Computed values

With DFT-HSE06, we obtain for Co on Al's site in alpha-Al2O3 (space group R-3c) (charge +1, spin 1/2, about C3 symmetry, nucleus: Co with 6 O at 1.86 to 1.90 Å, part of the defect and with the most spin) (remark: transition-metal guests' couplings missed their lab check; the orbital term is left out, and may be large) a principal ⁵⁹Co hyperfine value (smallest in size) of 182 MHz, a principal ⁵⁹Co hyperfine value (middle in size) of -249 MHz, a principal ⁵⁹Co hyperfine value (largest in size) of -249 MHz and a core-polarization part of the isotropic ⁵⁹Co hyperfine coupling of -283 MHz.